Calculated properties

compound & symmetry & case & method & result \\
\hline
CaVNiAs$_{2}$ & I$\bar{4}$m2, No. 119 & - & DFT-r2SCAN & formation energy from the elements -0.79 eV atom⁻¹ \\
NaTl$_{3}$Np$_{2}$S$_{6}$ & C2/m, No. 12 & - & r2SCAN+rVV10 & m$_{h}$* (7° from c) 0.56 m0; m$_{h}$* along b 1.8 m0; m* of holes at 7° from the normal to (100) 3.4 m0 \\
Na5ClF4 & C2/m & - & DFT-r2SCAN & shortest Na–F bond length 2.24 Å; shortest Na–Cl bond length 2.66 Å \\
YNiRhSn & F$\bar{4}$3m, No. 216 & - & DFT-r2SCAN & plasma energy ħω_p 3.15 eV; root-mean-square Fermi velocity 3.68 ×10⁵ m/s; interconnect figure of merit ρλ 20.0 ×10⁻¹⁶ Ω m² \\
π-phase Mg$_{3}$FeAl$_{9}$Si$_{5}$ & - & - & DFT-r2SCAN & wavelength of the dip in reflectivity 650 nm; reflectivity at the dip wavelength 54 % \\
langasite-type La$_{3}$Ga$_{5}$SnO$_{14}$ & - & - & DFT-r2SCAN & E(VB) − E(VB−1) 0.00 eV \\
ordered Ta$_{0.1875}$Nb$_{0.8125}$ & Amm2, No. 38 & - & DFT-r2SCAN & atomic volume 18.0 Å³/atom \\
K$_{3}$PbCd$_{2}$F$_{9}$ & P$\bar{3}$m1, No. 164 & - & DFT-r2SCAN & effective hole mass parallel to the ab plane 1.4 m0; effective mass of holes in the c direction 1.2 m0 \\
C$_{12}$H$_{16}$MgO$_{8}$ & P2$_{1}$/c, No. 14 & - & r2SCAN+rVV10 & shortest H–O bond length 0.99 Å; shortest H–C bond length 1.08 Å; shortest C–O bond length 1.25 Å; shortest Mg–O bond length 2.01 Å \\
Ti$_{2}$In$_{2}$C & R$\bar{3}$m, No. 166 & - & DFT-r2SCAN & shortest Ti–C bond length 2.13 Å; d$_{NN}$(In–In) 2.83 Å \\
Tl$_{3}$CuMn$_{2}$Cl$_{9}$ & C2/m, No. 12 & - & r2SCAN+U & effective mass of holes in a direction inclined at 6° to [10$\bar{1}$] 0.75 m0; effective mass of holes in a direction inclined at 15° to [101] 2.2 m0; m$_{h}$* along b 4.8 m0 \\
Li$_{2}$Cr$_{3}$NbO$_{8}$ & P6$_{3}$mc, No. 186 & - & r2SCAN+U & shortest Li–O bond length 1.76 Å; shortest Cr–O bond length 1.94 Å; shortest Nb–O bond length 1.95 Å \\
Pt$_{4}$GaSi & P4/mmm, No. 123 & - & DFT-r2SCAN & formation energy from the elements -0.70 eV atom⁻¹ \\
Mg3RhBi & Pmma & - & DFT-r2SCAN & electric field gradient V$_{zz}$ at Rh -10.5 ×10²¹ V/m²; EFG asymmetry (Rh) 0.35; electric field gradient V$_{zz}$ at Bi 45.6 ×10²¹ V/m²; EFG asymmetry (Bi) 0.06; magnitude of C$_{Q}$(Bi) 465 MHz; maximum bismuth nuclear quadrupole resonance (NQR) frequency 77.5 MHz \\
SrPdH$_{3}$ & Pm$\bar{3}$m, No. 221 & - & DFT-r2SCAN & interband ε$_{2}$ at 3 eV 3.1; interband ε$_{2}$ at 5 eV 2.4 \\
C$_{14}$H$_{24}$Si$_{2}$ & C2/m, No. 12 & - & r2SCAN+rVV10 & electric field gradient V$_{zz}$ at Si 3.36 ×10²¹ V/m²; EFG asymmetry (Si) 0.06 \\
ScMg$_{2}$Ag & I4/mmm, No. 139 & - & DFT-r2SCAN & n(Sc 3d) per atom summed over filled states 2.2; DOS-weighted average of E − E$_{F}$ over occupied Sc 3d states -1.21 eV; n(Ag 4d) per atom summed over filled states 9.8; DOS-weighted average of E − E$_{F}$ over occupied Ag 4d states -5.32 eV \\
Rb$_{2}$CdSnO$_{4}$ & I$\bar{4}$, No. 82 & 119Sn Mössbauer spectrum & DFT-r2SCAN & δ$_{IS}$ (Sn, rel. to CaSnO$_{3}$ or SnO$_{2}$) 0.61 mm/s; tin quadrupole splitting Δ -0.49 mm/s; electric field gradient V$_{zz}$ at Sn 5.95 ×10²¹ V/m²; EFG asymmetry (Sn) 0.00 \\
BaAu$_{4}$In$_{2}$ & I4/mcm, No. 140 & - & DFT-r2SCAN & unscreened intraband plasma energy 5.24 eV; minimum Drude plasma frequency over polarization directions 4.59 eV; position of the lowest plasmon resonance 8.96 eV; Q$_{LSP}$ (−ε′/ε″) at 633 nm 0.26; absorptance averaged over the solar spectrum in the opaque limit 37 %; luminous transmittance of a 10 nm thick film 24 % \\
ScIr2Al & P4/mmm & - & DFT-r2SCAN & density of electronic states at ε$_{F}$ 0.20 per eV per atom \\
CeAuZn & Pnma, No. 62 & - & DFT-r2SCAN & n(Ce 5d) per atom summed over filled states 2.5; DOS-weighted average of E − E$_{F}$ over occupied Ce 5d states -2.37 eV; n(Ce 4f) per atom summed over filled states 1.2; DOS-weighted average of E − E$_{F}$ over occupied Ce 4f states -0.31 eV; n(Au 5d) per atom summed over filled states 9.6; DOS-weighted average of E − E$_{F}$ over occupied Au 5d states -5.00 eV \\
V8Al4CN3 & P-3m1 & - & DFT-r2SCAN & d(log moment)/d(log volume) 8.65; bulk modulus under hydrostatic loading 175 GPa \\
Ag2ZnAl & Pmm2 & - & DFT-r2SCAN & product of resistivity and electron mean free path along the least favourable axis 11.5 ×10⁻¹⁶ Ω m² \\
Ca2LaZn2Si2 & R-3m & - & r2SCAN+rVV10 & electric field gradient V$_{zz}$ at Si -0.22 ×10²¹ V/m²; EFG asymmetry (Si) 0.00 \\
V$_{4}$Si$_{4}$O$_{13}$ & P$\bar{1}$, No. 2 & - & r2SCAN+U & single-crystal elastic constant C11 264 GPa; single-crystal elastic constant C12 91.0 GPa; single-crystal elastic constant C13 59.4 GPa; single-crystal elastic constant C22 198 GPa; single-crystal elastic constant C23 85.8 GPa; single-crystal elastic constant C33 208 GPa \\
Ca2NiAsO6 & P21/m & - & r2SCAN+U & single-crystal elastic constant C46 -0.5 GPa \\
SrCa2PbBr8 & P2/m & - & r2SCAN+rVV10 & mean Bader atomic volume of strontium 19.4 Å^3; mean Bader atomic volume of calcium 14.0 Å^3; mean Bader atomic volume of lead 25.1 Å^3; mean Bader atomic volume of bromine 41.9 Å^3 \\
NbHTeS & R3m, No. 160 & - & r2SCAN+rVV10 shifted to the HSE06 gap & ordinary refractive index at 589 nm 4.25; real part of the refractive index for E ∥ c at 589 nm 3.64 \\
Sr$_{2}$Cu$_{3}$AuGa$_{4}$ & P$\bar{4}$m2, No. 115 & - & DFT-r2SCAN & shortest Cu–Ga bond length 2.52 Å; shortest Au–Ga bond length 2.56 Å; shortest Sr–Ga bond length 3.30 Å \\
Y$_{2}$InSn & P2$_{1}$/m, No. 11 & 119Sn Mössbauer spectrum & DFT-r2SCAN & δ$_{IS}$ (Sn, rel. to CaSnO$_{3}$ or SnO$_{2}$) 1.81 mm/s; tin quadrupole splitting Δ 0.67 mm/s; electric field gradient V$_{zz}$ at Sn -8.06 ×10²¹ V/m²; EFG asymmetry (Sn) 0.17 \\
PaRuPH & P4/nmm, No. 129 & - & DFT-r2SCAN & product of resistivity and electron mean free path along the least favourable axis 20.8 ×10⁻¹⁶ Ω m² \\
HfTcCoSn & F-43m & - & DFT-r2SCAN & wavelength of the dip in reflectivity 420 nm; reflectivity at the dip wavelength 39 % \\